{"compound": "wurtzite AlN", "system": "substitutional Be on the Al site complexed with substitutional Be on the Al site, charge -1, spin 1/2, about Cs symmetry, nucleus: Be with 4 N at 1.77 to 1.84 Å, part of the defect, 1.77 Å from the atom with the most spin", "method": "PBEsol on HSE06 geometries", "A_iso(⁹Be) [MHz]": 3.33, "⁹Be anisotropic hyperfine parameter b (A∥ = a + 2b) [MHz]": -0.81, "⁹Be quadrupole coupling constant [MHz]": 0.28, "N↑ − N↓ in the atom's Voronoi cell [electrons]": -0.003}
{"compound": "4H-SiC", "space_group": "P63mc", "system": "Al on Si's site next to Be on Si's site, 4H polytype, charge 0, spin 1/2, on the hexagonal site of Si and the quasi-cubic site of Si, about Cs symmetry, nucleus: Be with 2 C at 1.74 to 1.80 Å, part of the defect, 2.08 Å from the atom with the most spin", "method": "PBEsol on HSE06 geometries", "remark": "the ground state is unsure; a mean over unlike nuclei or directions; may be spin-contaminated", "A_iso(⁹Be) [MHz]": 2.17, "⁹Be anisotropic hyperfine parameter b (A∥ = a + 2b) [MHz]": 0.68, "⁹Be quadrupole coupling constant [MHz]": -1.32, "N↑ − N↓ in the atom's Voronoi cell [electrons]": 0.049}
{"compound": "β-Ga2O3", "space_group": "C2/m", "system": "substitutional Be on the Ga site complexed with an interstitial Li atom, charge +1, spin 1/2, on the Ga site with 4 O at a mean 1.84 Å, about Cs symmetry, nucleus: Be with 3 O at 1.56 to 1.58 Å and 1 Li at 2.34 Å, part of the defect, 2.74 Å from the atom with the most spin", "method": "r2SCAN on HSE06 geometries", "A_iso(⁹Be) [MHz]": 0.55, "⁹Be anisotropic hyperfine parameter b (A∥ = a + 2b) [MHz]": -0.34, "⁹Be quadrupole coupling constant [MHz]": 1.96, "N↑ − N↓ in the atom's Voronoi cell [electrons]": -0.004}
{"compound": "bixbyite In2O3", "space_group": "Ia-3", "system": "Be on In's site, charge +1, spin 1, on the In site with 6 O at a mean 2.19 Å, about C1 symmetry, nucleus: Be with 3 O at 1.59 to 1.66 Å, part of the defect, 2.95 Å from the atom with the most spin", "method": "DD-PBE0 on HSE06 geometries", "remark": "a lower, rearranged state exists", "A_iso(⁹Be) [MHz]": 0.46, "⁹Be anisotropic hyperfine parameter b (A∥ = a + 2b) [MHz]": 0.19, "⁹Be quadrupole coupling constant [MHz]": 2.00, "N↑ − N↓ in the atom's Voronoi cell [electrons]": -0.005}
{"compound": "wurtzite GaN", "space_group": "P63mc", "system": "Be on Ga's site next to In on Ga's site, charge 0, spin 1/2, about C1 symmetry, nucleus: Be with 3 N at 1.68 to 1.72 Å, part of the defect, 2.67 Å from the atom with the most spin", "method": "PBEsol on HSE06 geometries", "A_iso(⁹Be) [MHz]": -0.23, "⁹Be anisotropic hyperfine parameter b (A∥ = a + 2b) [MHz]": -0.31, "⁹Be quadrupole coupling constant [MHz]": 1.98, "N↑ − N↓ in the atom's Voronoi cell [electrons]": 0.003}